Relaxed structures from a DFT study of interstitial O near the interface of monoclinic HfO2(001) on amorphous SiO2

They can include metastable forms and reference structures, such as a clean host or a free molecule. Learned potentials proposed many of the starting structures, and made any amorphous part.

A periodic cell (Hf50O179Si39, charge +2), relaxed in r2SCAN:
268
Lattice="11.4649 0 0 0.1224 11.5557 0 0 0 26.6217" pbc="T T T"
O 0.518 4.074 0.029
O 10.468 1.837 0.076
O 2.873 8.634 0.073
O 7.924 8.851 0.102
O 3.424 11.309 0.071
O 1.169 6.722 0.193
O 6.102 4.15 0.273
O 2.759 2.283 0.49
O 9.645 5.282 0.546
O 0.578 9.301 0.488
O 7.434 0.254 0.604
Hf 5.661 11.4 0.643
O 5.46 6.995 0.737
Hf 3.547 6.774 0.909
Hf 9.982 9.018 0.946
Hf 0.759 2.233 1.188
Hf 7.718 4.502 1.194
Hf 4.688 3.183 1.35
Hf 9.105 0.795 1.369
Hf 2.387 10.093 1.522
Hf 0.121 5.579 1.559
O 3.578 4.898 1.733
Hf 6.81 7.997 1.652
O 1.165 0.307 1.754
O 8.277 2.7 1.782
O 5.824 9.726 1.867
O 10.62 7.358 1.987
O 5.453 1.454 2.349
O 7.734 6.168 2.441
O 10.11 10.698 2.381
O 0.896 3.771 2.523
O 3.271 8.352 2.553
O 10.792 1.754 2.718
O 8.598 8.678 2.701
O 6.273 4.037 2.796
O 1.648 6.275 2.823
O 3.83 10.968 2.765
O 3.52 2.852 3.214
O 10.321 5.123 3.233
O 8.124 0.568 3.267
O 1.228 9.736 3.262
O 5.878 7.587 3.484
Hf 0.192 0.001 3.617
Hf 7.119 2.3 3.643
Hf 2.605 4.62 3.664
Hf 9.477 6.973 3.673
Hf 4.814 9.35 3.718
Hf 3.956 1.054 3.995
Hf 10.84 3.356 4.119
Hf 6.301 5.692 4.136
Hf 1.753 7.934 4.102
Hf 8.647 10.309 4.06
O 1.915 0.796 4.387
O 6.633 10.046 4.437
O 8.834 3.041 4.489
O 4.302 5.402 4.457
O 11.206 7.572 4.548
O 5.846 1.315 5.022
O 10.526 10.546 5.03
O 1.289 3.635 5.087
O 8.2 5.929 5.101
O 3.628 8.245 5.149
O 11.125 1.469 5.321
O 8.916 8.39 5.343
O 4.346 10.721 5.337
O 6.574 3.782 5.366
O 2.042 6.074 5.411
O 3.575 2.044 5.891
O 1.347 8.966 5.928
O 8.262 11.304 5.921
O 10.481 4.38 5.955
O 5.939 6.589 6.044
Hf 1.576 1.739 6.243
Hf 8.461 4.064 6.304
Hf 3.913 6.365 6.342
Hf 10.823 8.64 6.293
Hf 6.26 10.969 6.263
Hf 9.879 0.437 6.67
Hf 5.301 2.742 6.677
Hf 0.765 5.052 6.743
Hf 7.681 7.355 6.746
Hf 3.09 9.656 6.717
O 2.095 11.441 7.019
O 8.954 2.257 7.136
O 4.338 4.529 7.118
O 6.686 9.125 7.082
O 11.297 6.85 7.2
O 10.858 10.303 7.624
O 6.203 1.058 7.654
O 1.633 3.354 7.704
O 8.555 5.656 7.758
O 3.982 7.959 7.759
O 0.071 1.322 7.944
O 4.761 10.53 7.92
O 6.982 3.633 7.981
O 2.422 5.921 8.04
O 9.339 8.216 7.982
O 8.825 0.125 8.526
O 4.253 2.425 8.525
O 2.01 9.316 8.544
O 11.132 4.701 8.637
O 6.65 7.038 8.683
Hf 1.061 11.124 8.839
Hf 7.888 1.895 8.886
Hf 3.3 4.196 8.917
Hf 5.641 8.811 8.91
Hf 10.228 6.514 8.966
Hf 4.691 0.596 9.259
Hf 0.123 2.877 9.345
Hf 9.372 9.865 9.295
Hf 7.047 5.196 9.384
Hf 2.467 7.55 9.419
O 2.682 0.272 9.634
O 7.383 9.536 9.702
O 5.047 4.889 9.845
O 9.613 2.513 9.907
O 0.49 7.11 9.904
O 6.578 0.833 10.249
O 11.25 10.119 10.18
O 1.967 3.205 10.307
O 8.912 5.456 10.425
O 4.396 7.725 10.394
O 0.431 1.004 10.529
O 7.307 3.314 10.543
O 5.116 10.208 10.504
O 2.79 5.592 10.646
O 9.653 7.959 10.62
O 4.299 1.606 11.067
O 8.955 10.928 11.131
O 2.077 8.695 11.2
O 11.214 3.934 11.419
Hf 2.303 1.143 11.504
O 6.647 6.118 11.478
Hf 9.169 3.651 11.632
Hf 4.661 5.89 11.627
Hf 7.04 10.45 11.567
Hf 0.105 8.241 11.692
Hf 6.113 2.181 11.785
Hf 10.737 11.532 11.811
Hf 1.578 4.539 11.937
Hf 3.864 9.387 11.908
Hf 8.418 7.066 11.971
O 7.469 8.696 12.342
O 2.991 11.054 12.285
O 4.987 3.841 12.515
O 1.227 6.632 12.699
O 11.022 9.832 12.673
O 9.629 1.663 12.787
O 2.538 2.829 12.806
O 7.196 0.654 12.86
O 3.879 7.588 12.986
O 0.71 0.637 13.114
O 7.608 3.065 13.05
O 9.235 5.063 13.126
O 10.252 7.258 13.143
O 5.449 10.455 13.072
O 3.161 5.285 13.295
Si 3.982 3.046 13.549
O 4.773 1.551 13.596
Si 8.237 1.681 13.643
Si 2.589 6.779 13.617
O 0.77 3.815 14.054
Si 9.756 6.118 14.225
Si 5.155 11.552 14.236
O 1.572 9.782 14.258
Si 0.838 11.27 14.437
O 8.378 6.833 14.739
O 3.913 10.977 15.049
O 10.776 11.044 15.001
O 3.787 3.422 15.067
O 1.05 4.413 15.077
O 2.218 7.364 15.078
O 8.186 1.653 15.261
O 6.144 0.192 15.376
O 10.523 5.547 15.546
Si 1.57 8.779 15.551
O 1.53 0.388 15.686
O 8.929 9.226 15.778
O 11.475 8.669 15.971
Si 8.349 7.747 16.096
Si 10.38 9.886 16.073
Si 6.87 1.352 16.226
Si 2.905 11.095 16.297
O 5.957 2.698 16.374
Si 4.561 3.536 16.483
O 6.844 7.754 16.58
O 4.744 5.124 16.707
O 2.428 9.574 16.681
Si 10.449 5.915 17.19
O 9.26 7.011 17.225
O 3.455 0.3 17.533
O 10.412 10.541 17.524
O 3.52 2.944 17.551
O 0.413 6.537 17.562
O 7.197 0.78 17.696
O 4.597 7.678 17.684
O 6.323 9.914 17.836
Si 4.313 6.09 17.944
Si 6.076 8.331 17.88
O 10.177 4.728 18.279
O 2.774 5.89 18.308
Si 3.107 1.636 18.399
O 1.536 1.603 18.738
Si 7.06 11.07 18.712
Si 1.365 6.391 18.871
Si 10.133 10.644 19.109
O 5.239 5.588 19.16
O 6.657 7.792 19.297
O 8.517 10.658 19.31
O 10.736 0.422 19.639
O 1.486 7.801 19.615
O 4.038 1.67 19.696
Si 10.822 4.429 19.791
Si 0.454 1.477 19.948
O 0.721 5.295 19.858
O 10.833 9.385 19.856
O 6 11.33 19.896
O 11.166 2.889 20.043
Si 6.236 6.445 20.092
O 7.522 5.545 20.387
Si 0.812 8.97 20.484
O 1.868 10.208 20.474
Si 4.89 0.756 20.714
O 9.875 4.861 21.024
O 1.277 1.057 21.297
O 5.933 1.697 21.494
O 5.444 6.784 21.467
Si 8.402 5.028 21.638
O 3.879 11.548 21.62
Si 2.268 11.269 21.652
O 5.245 4.162 21.945
O 0.596 8.507 22.023
O 7.783 3.606 22.178
Si 6.285 2.992 22.369
Si 5.029 5.653 22.547
O 8.346 6.174 22.802
O 3.533 5.784 23.071
O 1.763 10.605 23.064
Si 0.771 9.331 23.404
O 5.992 5.775 23.845
O 6.049 2.471 23.895
O 10.795 9.806 23.94
Si 7.365 6.565 24.05
O 10.101 0.689 24.302
O 1.666 4.709 24.338
O 7.07 8.128 24.283
O 11.226 2.972 24.384
Si 3.19 5.159 24.533
O 8.277 10.37 24.465
O 3.512 1.404 24.561
O 1.333 8.369 24.576
O 10.647 5.471 24.75
Si 9.8 10.748 24.774
Si 4.784 2.413 24.875
O 4.092 3.862 24.919
Si 0.299 4.35 25.04
Si 11.068 1.6 25.174
Si 7.258 9.401 25.277
O 8.081 5.996 25.405
O 1.1 1.056 25.653
O 3.449 6.213 25.676
O 5.929 10.199 25.69
Si 9.654 6.193 25.792
Si 2.735 1.075 25.949
O 10.11 7.706 25.995
Si 1.374 8.202 26.173
O 5.19 1.811 26.35
O 9.959 10.761 26.398

A periodic cell (Hf50O179Si39), relaxed in r2SCAN:
268
Lattice="11.4649 0 0 0.1224 11.5557 0 0 0 26.6217" pbc="T T T"
O 0.53 4.074 0.033
O 10.476 1.84 0.09
O 2.874 8.633 0.084
O 7.928 8.842 0.104
O 3.429 11.306 0.07
O 1.163 6.722 0.188
O 6.127 4.149 0.277
O 2.761 2.282 0.494
O 9.645 5.282 0.526
O 0.577 9.301 0.502
O 7.436 0.245 0.61
O 5.45 7 0.733
Hf 5.661 11.398 0.677
Hf 3.54 6.769 0.932
Hf 9.983 9.011 0.967
Hf 0.765 2.222 1.207
Hf 7.739 4.484 1.211
Hf 9.109 0.781 1.388
Hf 4.707 3.182 1.368
Hf 2.394 10.09 1.539
Hf 0.124 5.572 1.57
O 3.592 4.888 1.731
Hf 6.811 7.98 1.661
O 1.173 0.303 1.759
O 8.291 2.682 1.785
O 5.836 9.716 1.868
O 10.62 7.346 1.983
O 5.459 1.437 2.346
O 7.735 6.155 2.435
O 10.117 10.681 2.387
O 0.9 3.76 2.528
O 3.276 8.343 2.553
O 10.797 1.736 2.725
O 8.601 8.66 2.707
O 6.28 4.013 2.798
O 1.664 6.263 2.807
O 3.847 10.961 2.756
O 3.532 2.845 3.217
O 10.321 5.108 3.221
O 8.128 0.551 3.27
O 1.238 9.729 3.265
O 5.875 7.57 3.476
Hf 0.319 11.549 3.644
Hf 7.126 2.286 3.667
Hf 2.604 4.608 3.683
Hf 9.481 6.96 3.692
Hf 4.821 9.34 3.73
Hf 3.958 1.044 4.015
Hf 10.844 3.341 4.14
Hf 6.304 5.676 4.148
Hf 1.758 7.921 4.115
Hf 8.654 10.293 4.084
O 1.922 0.783 4.389
O 6.639 10.025 4.434
O 8.839 3.026 4.484
O 4.307 5.378 4.454
O 11.212 7.55 4.543
O 5.851 1.304 5.018
O 10.534 10.539 5.034
O 1.298 3.621 5.087
O 8.205 5.916 5.085
O 3.634 8.238 5.141
O 11.134 1.456 5.327
O 4.352 10.715 5.327
O 6.583 3.769 5.367
O 2.05 6.062 5.399
O 8.934 8.376 5.353
O 3.582 2.024 5.898
O 10.483 4.359 5.946
O 1.346 8.946 5.915
O 8.263 11.286 5.916
O 5.939 6.576 6.025
Hf 1.576 1.721 6.276
Hf 8.463 4.038 6.329
Hf 10.833 8.597 6.33
Hf 6.26 10.95 6.277
Hf 3.914 6.338 6.357
Hf 9.886 0.403 6.7
Hf 5.305 2.737 6.704
Hf 3.089 9.64 6.726
Hf 0.764 5.035 6.769
Hf 7.682 7.331 6.758
O 2.099 11.422 7.015
O 8.953 2.221 7.121
O 4.348 4.517 7.126
O 6.691 9.109 7.069
O 11.295 6.824 7.202
O 6.193 1.033 7.643
O 10.861 10.259 7.634
O 1.646 3.325 7.703
O 8.557 5.642 7.721
O 3.982 7.935 7.744
O 0.075 1.282 7.946
O 4.759 10.505 7.905
O 7.003 3.609 7.983
O 2.428 5.893 8.028
O 9.336 8.17 8.016
O 8.814 0.07 8.518
O 4.27 2.422 8.536
O 2 9.288 8.505
O 11.149 4.673 8.599
O 6.644 7.012 8.64
Hf 7.888 1.863 8.896
Hf 5.65 8.784 8.912
Hf 1.059 11.095 8.865
Hf 3.304 4.189 8.966
Hf 10.202 6.468 9.038
Hf 4.678 0.579 9.265
Hf 9.363 9.809 9.339
Hf 0.129 2.87 9.373
Hf 7.099 5.197 9.421
Hf 2.479 7.529 9.425
O 2.673 0.267 9.622
O 7.374 9.505 9.692
O 5.079 4.87 9.848
O 9.605 2.432 9.876
O 0.502 7.064 9.886
O 6.577 0.813 10.235
O 11.256 10.07 10.197
O 1.985 3.159 10.305
O 8.984 5.291 10.29
O 4.404 7.717 10.367
O 0.418 0.952 10.544
O 7.298 3.272 10.546
O 5.102 10.212 10.471
O 2.815 5.58 10.635
O 9.646 7.894 10.73
O 4.295 1.567 11.066
O 2.084 8.762 11.104
O 8.958 10.885 11.129
O 11.217 3.89 11.292
O 6.702 6.202 11.43
Hf 2.287 1.179 11.511
Hf 9.192 3.579 11.606
Hf 4.716 5.9 11.603
Hf 7.007 10.453 11.559
Hf 0.121 8.165 11.672
Hf 6.117 2.146 11.795
Hf 10.746 11.429 11.842
Hf 3.845 9.421 11.875
Hf 1.555 4.556 12.03
O 2.949 11.074 12.275
Hf 8.393 7.141 12.369
O 7.354 8.781 12.402
O 5.014 3.824 12.475
O 1.443 6.819 12.601
O 10.959 9.7 12.714
O 9.622 1.53 12.774
O 2.544 2.856 12.83
O 8.413 5.078 12.836
O 7.183 0.533 12.885
O 10.46 6.766 13.018
O 3.994 7.688 13.002
O 5.373 10.49 13.049
O 0.696 0.63 13.131
O 7.567 2.893 13.069
O 3.3 5.362 13.272
Si 3.997 3.079 13.535
Si 8.245 1.55 13.642
O 4.767 1.563 13.602
O 9.482 4.44 13.61
Si 2.718 6.848 13.599
O 0.576 4.668 13.747
Si 10.732 5.512 14.06
Si 5.004 0.011 14.23
O 1.585 9.827 14.27
O 8.303 7.137 14.401
Si 0.847 11.305 14.472
O 10.783 11.065 15.011
O 3.886 3.481 15.053
O 2.262 7.388 15.065
O 3.889 11.004 15.064
O 8.216 1.536 15.269
O 6.102 0.18 15.394
Si 1.572 8.787 15.528
O 1.522 0.412 15.737
O 10.651 5.554 15.662
O 8.91 9.3 15.787
Si 8.308 7.774 15.852
O 11.47 8.666 15.915
Si 10.379 9.883 16.056
Si 6.889 1.309 16.225
Si 2.894 11.091 16.316
O 6.016 2.682 16.402
O 6.809 7.799 16.438
Si 4.623 3.53 16.477
O 2.408 9.571 16.69
O 4.799 5.108 16.771
O 9.127 6.998 17.051
Si 10.381 6.001 17.191
O 3.56 2.914 17.517
O 10.475 10.518 17.525
O 3.443 0.264 17.577
O 7.212 0.736 17.702
O 0.242 6.751 17.733
O 4.61 7.663 17.671
Si 6.117 8.277 17.801
Si 4.258 6.096 17.939
O 6.348 9.864 17.884
O 2.68 5.944 18.172
O 10.137 4.803 18.301
Si 3.131 1.636 18.391
Si 7.091 11.033 18.721
O 1.563 1.65 18.752
Si 1.327 6.442 18.883
Si 10.176 10.633 19.098
O 5.066 5.602 19.249
O 6.701 7.669 19.202
O 8.559 10.642 19.319
O 10.77 0.421 19.633
O 4.072 1.674 19.686
O 1.578 7.79 19.716
Si 10.811 4.459 19.771
Si 0.461 1.507 19.938
O 0.735 5.291 19.852
O 10.884 9.384 19.863
O 6.04 11.325 19.917
O 11.144 2.907 20.019
Si 6.202 6.4 20.067
O 7.456 5.442 20.356
Si 0.856 8.983 20.508
O 1.897 10.234 20.494
Si 4.918 0.761 20.707
O 9.864 4.88 21.018
O 1.284 1.091 21.297
O 5.951 1.711 21.493
O 5.497 6.797 21.482
O 3.773 0.025 21.627
Si 8.382 5.02 21.611
Si 2.282 11.308 21.66
O 5.256 4.171 21.972
O 0.615 8.543 22.05
O 7.797 3.605 22.21
Si 6.295 2.995 22.385
Si 5.048 5.672 22.557
O 8.314 6.202 22.742
O 3.548 5.803 23.077
O 1.774 10.649 23.077
Si 0.787 9.37 23.424
O 6.055 2.458 23.903
O 5.998 5.796 23.862
Si 7.375 6.59 24.024
O 10.806 9.836 23.952
O 10.092 0.706 24.321
O 1.686 4.694 24.334
O 7.078 8.15 24.271
O 11.231 2.978 24.395
Si 3.204 5.166 24.538
O 8.282 10.381 24.478
O 3.513 1.414 24.569
O 1.347 8.402 24.589
O 10.68 5.485 24.746
Si 9.802 10.762 24.794
Si 4.79 2.415 24.887
O 4.114 3.872 24.913
Si 0.318 4.354 25.047
Si 11.072 1.609 25.19
Si 7.26 9.409 25.29
O 8.113 6.012 25.355
O 1.104 1.052 25.651
O 3.443 6.215 25.686
O 5.931 10.204 25.7
Si 9.672 6.203 25.781
Si 2.739 1.076 25.958
O 10.123 7.717 25.989
Si 1.374 8.207 26.186
O 5.195 1.815 26.358
O 9.963 10.764 26.413

A periodic cell (Hf50O179Si39, charge -2), relaxed in r2SCAN:
268
Lattice="11.4649 0 0 0.1224 11.5557 0 0 0 26.6217" pbc="T T T"
O 0.518 4.079 0.019
O 10.472 1.839 0.073
O 2.857 8.642 0.07
O 7.918 8.858 0.089
O 3.426 11.311 0.056
O 6.117 4.157 0.25
O 1.148 6.721 0.175
O 2.74 2.288 0.47
O 9.641 5.282 0.516
O 0.561 9.306 0.494
O 7.43 0.261 0.584
O 5.429 7.021 0.712
Hf 5.653 11.417 0.684
Hf 3.522 6.78 0.938
Hf 9.967 9.024 0.966
Hf 0.752 2.228 1.207
Hf 7.724 4.495 1.194
Hf 9.095 0.795 1.388
Hf 4.702 3.193 1.366
Hf 2.385 10.1 1.538
Hf 0.112 5.575 1.57
O 1.167 0.315 1.742
O 3.582 4.892 1.701
Hf 6.795 7.99 1.652
O 8.291 2.698 1.766
O 5.829 9.734 1.847
O 10.605 7.353 1.958
O 5.449 1.44 2.324
O 7.718 6.167 2.401
O 10.104 10.69 2.365
O 0.888 3.767 2.513
O 3.268 8.355 2.531
O 10.786 1.741 2.715
O 8.588 8.673 2.687
O 3.838 10.973 2.742
O 6.267 4.014 2.769
O 1.664 6.275 2.777
O 8.114 0.566 3.249
O 3.525 2.858 3.197
O 10.309 5.119 3.202
O 1.228 9.746 3.247
O 5.863 7.591 3.447
Hf 0.19 0.011 3.652
Hf 7.117 2.303 3.67
Hf 2.588 4.62 3.68
Hf 9.472 6.979 3.687
Hf 4.815 9.363 3.729
Hf 3.941 1.061 4.024
Hf 10.83 3.353 4.146
Hf 6.291 5.689 4.131
Hf 1.75 7.934 4.111
Hf 8.646 10.31 4.089
O 1.909 0.8 4.374
O 4.294 5.393 4.412
O 6.631 10.048 4.415
O 8.829 3.018 4.482
O 11.202 7.567 4.518
O 5.846 1.329 5.001
O 8.193 5.939 5.044
O 10.527 10.567 5.015
O 1.286 3.642 5.063
O 3.621 8.269 5.11
O 11.129 1.48 5.327
O 6.576 3.792 5.337
O 8.932 8.407 5.32
O 4.348 10.743 5.311
O 2.044 6.082 5.364
O 3.572 2.035 5.882
O 10.465 4.39 5.91
O 1.333 8.967 5.887
O 8.259 11.32 5.903
O 5.917 6.605 5.961
Hf 1.564 1.745 6.299
Hf 8.445 4.055 6.338
Hf 3.9 6.349 6.346
Hf 10.819 8.622 6.329
Hf 6.251 10.979 6.285
Hf 9.874 0.439 6.733
Hf 5.307 2.753 6.718
Hf 7.659 7.353 6.732
Hf 3.071 9.667 6.721
Hf 0.746 5.05 6.766
O 6.692 9.148 7.04
O 2.081 11.447 7
O 4.334 4.528 7.085
O 8.983 2.269 7.157
O 11.297 6.853 7.172
O 6.183 1.039 7.637
O 10.852 10.281 7.611
O 1.642 3.352 7.664
O 8.54 5.675 7.668
O 3.955 7.955 7.692
O 6.991 3.616 7.942
O 4.746 10.514 7.891
O 0.063 1.307 7.965
O 2.411 5.905 7.987
O 9.32 8.191 7.987
O 8.821 0.105 8.539
O 4.254 2.426 8.513
O 11.114 4.676 8.546
O 6.572 7.025 8.502
O 1.978 9.316 8.473
Hf 3.259 4.186 8.949
Hf 5.637 8.797 8.897
Hf 1.039 11.128 8.884
Hf 7.919 1.935 8.966
Hf 10.175 6.49 9.027
Hf 4.692 0.592 9.274
Hf 7.053 5.258 9.423
Hf 2.437 7.551 9.389
Hf 9.35 9.82 9.353
Hf 0.045 2.918 9.461
O 2.672 0.285 9.597
O 7.363 9.48 9.682
O 5.024 4.86 9.784
O 0.493 7.041 9.854
O 9.576 2.474 9.997
O 6.611 0.828 10.231
O 8.953 5.354 10.216
O 11.248 10.063 10.167
O 1.98 3.139 10.276
O 4.327 7.77 10.298
O 7.213 3.342 10.514
O 5.109 10.227 10.459
O 0.404 0.949 10.576
O 2.791 5.595 10.596
O 9.665 7.87 10.718
O 4.312 1.56 11.059
O 6.562 6.429 11.119
O 2.037 8.755 11.072
O 8.957 10.821 11.148
O 11.264 4.048 11.249
Hf 2.285 1.197 11.5
Hf 4.712 5.933 11.519
Hf 7 10.392 11.593
Hf 0.107 8.062 11.681
Hf 6.152 2.157 11.781
Hf 9.114 3.881 11.819
Hf 3.815 9.417 11.83
Hf 10.765 11.345 11.892
Hf 1.568 4.592 12.034
O 2.923 11.067 12.215
O 5.073 3.845 12.449
Hf 8.421 7.059 12.441
O 7.301 8.728 12.416
O 7.994 5.218 12.648
O 1.493 6.829 12.593
O 10.989 9.593 12.734
O 2.588 2.871 12.79
O 7.087 0.478 12.953
O 7.712 2.773 12.993
O 10.47 6.47 12.981
O 3.993 7.723 12.98
O 9.646 1.068 13.059
O 5.314 10.464 13.051
O 0.743 0.6 13.166
O 3.405 5.383 13.25
Si 4.028 3.132 13.5
O 4.824 1.619 13.591
O 9.982 3.88 13.606
Si 2.758 6.836 13.599
Si 8.249 1.418 13.692
O 0.889 4.77 13.874
Si 10.805 5.167 14.056
Si 5.026 0.049 14.184
O 1.613 9.827 14.305
O 8.421 7.22 14.46
Si 0.857 11.298 14.514
O 3.867 3.48 15.037
O 3.832 11.182 14.994
O 2.328 7.383 15.076
O 10.814 10.997 15.068
O 8.131 1.538 15.317
O 6.05 0.134 15.437
Si 1.657 8.784 15.551
O 10.601 5.354 15.667
O 1.479 0.389 15.827
Si 8.402 7.743 15.937
O 8.99 9.273 16.01
O 0.12 8.671 16.057
Si 10.469 9.867 16.166
Si 6.823 1.285 16.25
Si 2.925 11.123 16.301
O 5.937 2.646 16.454
Si 4.565 3.517 16.471
O 6.889 7.745 16.511
O 2.558 9.569 16.67
O 4.774 5.09 16.775
O 9.198 6.904 17.107
Si 10.419 5.857 17.167
O 3.486 2.931 17.525
O 3.477 0.277 17.581
O 10.581 10.576 17.61
O 7.169 0.737 17.737
O 0.317 6.582 17.668
O 4.654 7.637 17.704
Si 6.159 8.256 17.831
O 6.355 9.847 17.905
Si 4.3 6.071 17.965
O 2.743 5.919 18.292
Si 3.124 1.631 18.397
O 10.166 4.726 18.361
Si 7.086 11.024 18.734
O 1.564 1.598 18.803
Si 1.339 6.412 18.887
O 5.158 5.563 19.24
Si 10.182 10.663 19.154
O 6.731 7.685 19.256
O 8.562 10.655 19.33
O 10.747 0.445 19.748
O 4.082 1.677 19.688
O 1.525 7.814 19.651
Si 10.839 4.451 19.832
O 0.74 5.32 19.921
O 10.855 9.406 19.94
O 6.041 11.301 19.943
Si 0.48 1.497 20.004
O 11.212 2.916 20.119
Si 6.243 6.394 20.085
O 7.5 5.449 20.393
Si 0.848 8.981 20.511
O 1.9 10.226 20.506
Si 4.926 0.759 20.706
O 9.889 4.864 21.084
O 1.312 1.077 21.356
O 5.962 1.714 21.489
O 5.5 6.786 21.484
O 3.792 0.014 21.634
Si 8.403 5.018 21.656
Si 2.304 11.286 21.68
O 5.255 4.168 21.973
O 0.65 8.509 22.051
O 7.797 3.606 22.242
Si 6.293 2.994 22.391
Si 5.042 5.668 22.559
O 8.318 6.204 22.78
O 3.54 5.81 23.067
O 1.806 10.611 23.091
Si 0.793 9.349 23.421
O 6.038 2.455 23.903
O 5.989 5.792 23.866
O 10.808 9.843 23.913
Si 7.359 6.597 24.046
O 10.086 0.707 24.301
O 1.662 4.721 24.317
O 7.051 8.157 24.272
O 11.232 2.975 24.383
O 8.283 10.371 24.447
Si 3.183 5.182 24.532
O 3.499 1.417 24.556
O 1.326 8.38 24.59
O 10.647 5.476 24.732
Si 9.801 10.758 24.772
Si 4.768 2.423 24.883
O 4.09 3.878 24.882
Si 0.301 4.358 25.04
Si 11.069 1.603 25.178
Si 7.249 9.427 25.284
O 8.091 6.023 25.379
O 1.096 1.03 25.617
O 3.43 6.228 25.676
O 5.926 10.234 25.679
Si 9.662 6.21 25.781
Si 2.724 1.075 25.948
O 10.109 7.725 25.968
Si 1.358 8.209 26.19
O 5.176 1.83 26.349
O 9.961 10.76 26.385
